With optB86b-vdW on r2SCAN geometries, we obtain for a La-on-Al substitution in OsAl (Pm-3m) (remark: not checked against measurements) a defect formation energy of dissolved La, chemical potentials fixed by bulk La and bulk Al of 3.63 eV.
With HSE06 on r2SCAN geometries, we obtain for an O atom (bonded to 2 Ga and 1 Zn; 3.48 Å from the defect) at interstitial H (charge -1; as a hydroxyl; nearest metals Zn at 2.4 Å, Zn at 2.5 Å, Ga at 2.6 Å, Ga at 2.7 Å and Zn at 2.7 Å) in amorphous oxide of Ga and Zn in the atomic ratio 1:1 (remark: such values missed their lab check; a learned potential made the glass; metals trap two of the electrons; includes a lasting rearrangement of the glass) a ¹⁷O quadrupolar coupling constant C_Q of 5.77 MHz.
With ωB97M-V//ωB97X-D3(BJ), we obtain for the gas-phase dissociation Ti(NMe2)3(SMe)⁺ → Ti(NMe2)2(SMe)⁺ (rearranged) + NMe2 (remark: not checked against measurements) a D(0 K) of 2.31 eV.
Calculations on a Ni-on-Al substitution in α-aluminium oxide (R-3c) (charge -2, spin 1/2, about C1 symmetry) with PBEsol on HSE06 geometries yield a total net spin on aluminum atoms of 0.00 electrons, a total net spin on nickel atoms of 0.90 electrons and a total net spin on oxygen atoms of 0.10 electrons.
With r2SCAN + transition-state theory with a kT/h prefactor, we obtain for an unsaturated bond on Ge coordinated by three O atoms close to where nitrided GeO2 meets the Ge(001) surface (5.1 Å into the amorphous GeO2 from interface 1, total charge 0, reaction: Ge• + HCl → Ge-Cl + H) (remark: one path at one site in one model; the released atom ends up bonded, not free; not checked against measurements) a lg(k_f/s⁻¹), ZPE-corrected, at 125 °C of 3.9, a lg(k_f/s⁻¹), ZPE-corrected, at 400 °C of 7.8, a decadic logarithm of the ZPVE-corrected rate constant of the reverse reaction in s⁻¹ at 125 °C of 1.0 and a decadic logarithm of the ZPVE-corrected rate constant of the reverse reaction in s⁻¹ at 400 °C of 6.1.
With TASK, we obtain for interstitial C near the interface of Al2O3 on 4H-SiC(0001) (0.5 Å into the amorphous Al2O3 from interface 2, the C face, (000-1), of 4H-SiC against Al2O3, bonded to 1 C + 3 Si at charge +2, bonded to 2 Al + 1 C + 1 Si at charge -4) (remark: one site in one model; includes a wider rearrangement of the stack; involves a charge that breaks a bond of the interface's own; the defect moves or rebonds away from this site; not converged with the cell's size; the same calculation in HSE06 missed its lab check) a -3/-4 CTL referenced to the 4H-SiC VBM of 2.53 eV.
With hybrid DFT (HSE06), we obtain for a Li-on-Ga substitution neighboring a S-on-O substitution in monoclinic gallia (charge +1, spin 1/2, on the Ga site with 4 O at a mean 1.84 Å and the O site with 3 Ga at a mean 1.91 Å, about C1 symmetry, nucleus: O with 1 Li at 1.79 Å and 2 Ga at 1.79 to 1.84 Å, 2.78 Å from the atom with the most spin) (remark: this charge is never the stable one) a p-projected spin magnetization within the atom's PAW sphere of 0.026 electrons.
Calculations on H2(ads) → 2 H(ads) on Si-terminated tetragonal WSi2(112), Cl precoverage 9.6 nm⁻² (1.24 nm² cell) with harmonic transition-state theory on optB88-vdW//rev-vdW-DF2 (remark: the same calculation in rev-vdW-DF2 missed its lab check on clean surfaces' barriers; the barrier may be far too high, as the path may not begin at the reactant's lowest pose; the saddle has no imaginary mode on a rigid slab; the surface itself rearranges; counts from the reactant's rearranged layer; the search may have missed a lower arrangement of the layer; may include a further rebuilding of the surface; DFT didn't follow the whole path) yield a log10(reaction probability per collision from the gas) at 300 °C, site blocking by the layer ignored of -7.7.
With B3LYP-D4/C-PCM, we obtain for the third intermediate in the aqueous cleavage of the Mo-O bond of MoO2(OH)-OMoO2OH (a cluster model of MoO3) by HF2⁻ (4 further explicit waters, etchant at 1 mol/L, a path on which the metal first binds the new group; at this point: with the bond whole and a new group other than water on the metal) a d(Mo–O) for the bond to the leaving group of 2.306 angstrom.
With r2SCAN on HSE06 geometries, we obtain for a Ge-on-Si substitution neighboring interstitial K in alpha-quartz silicon(IV) oxide (charge 0, spin 1/2, about C1 symmetry, nucleus: O with 1 Si at 1.60 Å, 1 Ge at 1.83 Å and 1 K at 2.88 Å, 1.83 Å from the atom with the most spin) (remark: this charge is never the stable one; in a test radical the isotropic part was over 25% off the all-electron value) an isotropic ¹⁷O hyperfine constant A_iso of -19.4 MHz and an anisotropic part b of the ¹⁷O hyperfine interaction (A∥ = a_iso + 2b) of -3.98 MHz.
Calculations on an O atom (bonded to 4 Zn; 3.86 Å from the defect) at an O vacancy holding two H (charge +2; as one H on metal and a hydroxyl; the missing O was bonded to 3 In and 1 Zn; nearest metals Zn at 1.7 Å, In at 2.0 Å, In at 2.6 Å, In at 3.0 Å and In at 3.6 Å) in amorphous oxide of In and Zn in the atomic ratio 1:3 with LAK on r2SCAN geometries (remark: such values missed their lab check; a learned potential made the glass) yield a ¹⁷O quadrupolar coupling constant C_Q of -2.43 MHz.
With PBE0-D3(BJ)/SMD//B3LYP-D4 with no outer waters, we obtain for Sb(H3SiO4)(OH)2 + H4SiO4 = Sb(H3SiO4)2(OH)(H2O) (aqueous) (ligand, in any protonation state: silicate) (remark: not checked against measurements, and ωB97M-V/SMD's mean absolute error on binding constants is 9.3 log units) a log_10 K (25 °C) of -0.4.
With DFT (LDA), we obtain for calcium and niobium co-doped tetragonal-phase HfO2 (P42/nmc), at 6.25% and 12.5% of cation sites, respectively (stress-free, one quasi-random Hf26Nb4Ca2O64 cell) (remark: the same calculation in r2SCAN+rVV10 missed its lab check; the tetragonal cell is distorted, and is tetragonal only on average; the cell is held, and may deform if free) a tr(ε^S)/3 (static, relative) of 43.0, a minimum principal value of the static relative permittivity tensor at fixed strain of 22.2, an intermediate principal component of the static permittivity tensor (clamped) of 46.8 and a maximum principal static dielectric constant, strain-clamped of 59.9.
Calculations on amorphous SiOCN with 11% H and one added Ir atom (charge +3, Fermi level at mid-gap, mean over cells' lowest sites) with DD-PBE0 on r2SCAN geometries (remark: not checked against measurements; the glass is a bond-switching model; charge or spin leaves the guest in some cells) yield a solution energy relative to a free Ir atom of 2.44 eV.
With r2SCAN+rVV10, we obtain for the reaction Si-CH3 + CH3OH → Si-OCH3 + CH4 of one molecule with one Si-CH3 bond in organosilicate glass (SiCOH) with one methyl group to each Si (modelled as Si22C22O33H66) (at one 1.84 Å bond picked as typical, with the attacked Si bonded to 3 O and 1 C, and the leaving C to 3 H and 1 Si at angles of 110°, 111° and 112° to the bond) (remark: barely checked against measurements; the glass is a bond-switching model; probably about 0.2 eV too low, to judge by coupled cluster on molecules) a TS energy (relative to the isolated molecule and bare glass) of 1.78 eV and a ΔE‡ relative to the molecule's lowest minimum beside the bond of 1.85 eV.
Calculations on Si on In's site next to a vacancy of In in zinc-blende InP (F-43m) (in its lowest form at each charge) with DD-r2SCAN yield a relaxation volume in charge state -2 with the Fermi level at the valence band maximum of -36.3 Å³, a relaxation volume of the defect with charge -2, electron chemical potential at the CBM of -64.4 Å³, a min. slope of formation energy vs. (001) biaxial tensile strain across orientational variants of the defect, q = -2, E_F = VBM of 118 meV/%, a max. slope of formation energy vs. (001) biaxial tensile strain across orientational variants of the defect, q = -2, E_F = VBM of 161 meV/%, a rate of change of the formation energy with uniaxial-stress tensile strain along [110], q = -2, Fermi energy at the valence band edge, lowest value over orientations of 45 meV/% and a strain coefficient of the formation energy (tension positive) for uniaxial loading along [110] with free lateral relaxation, most positive over orientations, charge -2, Fermi level at E_V of 80 meV/%.
With DD-r2SCAN, we obtain for a Li-on-Zn substitution neighboring a Sn-on-Ga substitution in indium gallium zinc oxide (P2/m) (with its cations ordered, net spin 1 μB at charge +1 and 0 μB at charge 0) a mass-weighted displacement ΔQ between charge states +1 and 0 of 3.08 amu^½ Å and a maximum ionic displacement between the +1 and 0 charge states of 0.18 angstrom.
Calculations on the reaction AlCl3(g) + H* → AlCl2* + HCl(g) (exchange with a surface group; the molecule's Cl atom bonds to the surface group's H atom, and the rest of the molecule stays on the surface) at a surface N adatom on N-adatom 2×2 surface of InN(0001), covered with H (1.30 nm² cell) with transition-state theory on RPBE//r2SCAN+rVV10 (remark: not checked against measurements; a lower path may exist; the saddle may be that of another motion) yield a common logarithm of the rate constant in s⁻¹ for the adsorbed reactant to cross the barrier at 400 °C of -6.0, a common logarithm of the rate constant in s⁻¹ for the adsorbed reactant to cross the barrier at 550 °C of -2.3 and a common logarithm of the rate constant in s⁻¹ for the adsorbed reactant to cross the barrier at 700 °C of 0.2.
With r2SCAN+rVV10, we obtain for the band of the bend of OH bonded to two Zr (mixed with the antisymmetric Zr-O stretch of OH bonded to two Zr; the 3rd highest in wavenumber of 4 such; 4 modes per cell) on hydroxylated (001) face of monoclinic-phase ZrO2 with bridge-bonded OH at an areal density of 7.5 nm⁻² (1.1 nm² cell) (remark: such values missed their lab check in r2SCAN+rVV10; less sure, as it couples to atoms that were held) a harmonic wave number of the lowest-energy mode in the band of 571 cm^-1 and a position of the band's highest-lying mode in the harmonic approximation of 597 cm^-1.
Calculations on the reaction cyclo[CH(SiCl)CHCHCHCH]* → (Cp)* + SiCl* on Si-terminated Mo5Si3(110) with r2SCAN+rVV10//rev-vdW-DF2 (remark: the same calculation in rev-vdW-DF2 missed its lab check) yield a reaction barrier measured from the adsorbed reactant of 0.92 eV.
Calculations on substitutional S on the C site at the C-core vacancy-type Frank partial in carborundum (P6_3mc) (4H polytype, Burgers vector 1/4[0001], line along ⟨11-20⟩, fault plane (0001), lowest core structure found, one defect per 12.3 Å of line) with HSE06 on r2SCAN geometries (remark: not checked against measurements) yield a thermodynamically stable defect charge state at the core, midgap Fermi level of 1 e, a ground-state charge of the defect in bulk material away from the dislocation, E_F at the middle of the band gap of 2 e, an ε(+2/+1) − E_VBM,bulk at the core of 1.19 eV, an ε(+1/0) − E_VBM,bulk at the core of 2.02 eV, a charge transition level ε(+2/+1) in the bulk, relative to the VBM of 2.59 eV and a charge transition level ε(+1/0) in the bulk, relative to the VBM of 2.79 eV.
Calculations on a near-interface O dangling bond back-bonded to two Hf for amorphous HfO2 on monolayer MoS2 (1.2 Å into the amorphous HfO2 from interface 1, total charge 0, reaction: O-H + H′2 → O-H′ + HH′) with r2SCAN+rVV10 + transition-state theory with a kT/h prefactor (remark: one path at one site in one model; not checked against measurements) yield a lg(k_f/s⁻¹), ZPE-corrected, at 125 °C of -0.5, a lg(k_f/s⁻¹), ZPE-corrected, at 400 °C of 5.2, a decadic logarithm of the ZPVE-corrected rate constant of the reverse reaction in s⁻¹ at 125 °C of -0.5 and a decadic logarithm of the ZPVE-corrected rate constant of the reverse reaction in s⁻¹ at 400 °C of 5.2.
With DFT (r2SCAN), we obtain for an O atom (bonded to 1 In and 2 Ga; to 1 In and 3 Ga without the defect; 2.82 Å from the defect) at interstitial H (charge -1; as a hydroxyl; nearest metals Ga at 2.4 Å, Ga at 2.5 Å, Ga at 2.8 Å, In at 2.9 Å and In at 3.2 Å) in amorphous In-Ga oxide (In:Ga = 1:2) (remark: such values missed their lab check; a learned potential made the glass; metals trap two of the electrons, and in HSE06 such forms are almost never as stable as charge +1; includes a lasting rearrangement of the glass) a ¹⁷O quadrupolar coupling constant C_Q of 4.09 MHz and an asymmetry η_Q of the quadrupole coupling tensor of 0.79.
Calculations on a B-on-Al substitution neighboring a Li-on-Al substitution in wurtzite aluminium nitride (charge 0, spin 1, about C1 symmetry, nucleus: Al with 4 N at 1.87 to 1.91 Å, 4.57 Å from the atom with the most spin) with r2SCAN on HSE06 geometries (remark: the isotropic part lacks core polarization) yield a ²⁷Al isotropic hyperfine coupling constant of -12.1 MHz and an axial part b of the aluminum-27 hyperfine interaction (A∥ = A_iso + 2b) of 0.35 MHz.
Calculations on random substitution of copper by rhenium in copper (Fm-3m) (12.0 per 100 lattice sites) with r2SCAN on PBEsol geometries yield an approx. Cu share of PDOS(E_F) of 59 % and an approx. Re share of PDOS(E_F) of 41 %.
With PBEsol on r2SCAN+rVV10 geometries, we obtain for a free-standing (001) film of 6 cation layers cut from polar orthorhombic (Pca21) ZrO2 (polar axis c, 1×2 cell, with 2 × (OH⁻ added on the positive face and H⁺ added on the negative face), doped with 1 Ce for Zr per 53 Å² cell, dopants in the middle layers) (remark: not checked against measurements) a solution energy per cerium atom from fluorite CeO2, releasing monoclinic ZrO2 of 0.316 eV per Ce.
With DD-r2SCAN, we obtain for a C-on-O substitution neighboring a S-on-O substitution in baddeleyite-type hafnium dioxide (in its lowest form at each charge) (remark: the supercell may bias an open shell's anisotropy; not checked against measurements) a minimum principal component of the elastic dipole tensor, charge state +1, Fermi level at the valence band maximum (positive for expansion) of 1.4 eV, a middle eigenvalue of the elastic dipole tensor, charge state +1, E_F at the valence band maximum (positive for lattice expansion) of 11.4 eV and a largest elastic dipole eigenvalue at charge +1, Fermi energy at the valence-band maximum (positive if the lattice expands) of 17.0 eV.
With r2SCAN on r2SCAN+rVV10 geometries, we obtain for a vacancy of O at the 180° domain wall on (010) in polar orthorhombic (Pca21) Hf0.5Zr0.5O2 (with the tetragonal pattern kept and the polar layers in register, cations ordered in planes that alternate along c, at -1% biaxial strain across the polar axis, charge 0, defect at (0.25, 0.75, 0.25) of the non-polar parent's cell, 3-fold O site, one defect per 53 Å² of wall, wall moving with oxygen staying in its cation tetrahedron) (remark: not checked against measurements; the wall slides freely from some places) an overall migration barrier of the domain wall past the defect in the easier direction of 0.207 eV and an overall activation energy for the domain wall to cross the defect, harder direction of 0.238 eV.
With DFT (r2SCAN), we obtain for a self-supporting film (orientation (110), thickness 1.13 nm) of zirconium(III) nitride (Fm-3m) (7 atomic layers, 300 K, current along [001]) (remark: not checked against measurements; magnetic here, unlike the bulk, perhaps spuriously) a G_ball/W of 11.9 G₀/nm, an area-normalized ballistic conductance of 0.810 ×10¹⁵ S/m², a ratio of ballistic conductance per cross-sectional area to that of the bulk of 0.771, a bulk-normalized conductivity (CRTA, same τ as bulk) of 0.582 and a percentage of ballistic conductance carried by majority-spin electrons of 51 %.
Calculations on a WS2 monolayer on a polar α-In2Se3 monolayer (√7×√7 on 2×2 cells, rotated by 19°, the polar layer strained to fit, the polar layer's dipole towards WS2, which lies on its fourfold side) with HSE06 on r2SCAN+rVV10 geometries (remark: not checked against measurements) yield a valence band maximum relative to the vacuum above (at 0.82 of the way from Γ to M in the supercell's folded zone) of -5.806 eV, a proportion of the valence-band-edge state localised in layer 1 from the bottom of 100 %, a proportion of the valence-band-edge state localised in layer 2 from the bottom of 0.00 %, a conduction band edge E_c at the supercell Γ point with respect to the vacuum above the slab of -4.377 eV, a CBM weight on layer 1 from the bottom of 94 % and a CBM weight on layer 2 from the bottom of 6 %.
Calculations on the recoil ejection of Si from the surface of rearranged form of bare β-Si3N4(0001) (kick along the outward normal to the Si atom, which has 4 Si-N bonds to the surface and lies 0.61 Å below the highest atom, 1.50 nm² cell at 0 K) with PBEsol on r2SCAN geometries (remark: not checked against measurements) yield an unrelaxed removal energy of neutral Si (all atoms fixed) of 15.07 eV.
Calculations on a Sb-on-Mg substitution in Mg3CdTe4 (P-43m) (an ordered alloy, in the growth that favours it most, with chemical potentials relative to the elements of 0 eV for Sb and -1.83 eV for Mg) with r2SCAN+rVV10 with HSE06 band edges (remark: the defect may not keep this charge in a larger cell; an unsure finite-size correction; not checked against measurements) yield a defect formation energy at the valence band maximum (q = +3) of -0.02 eV.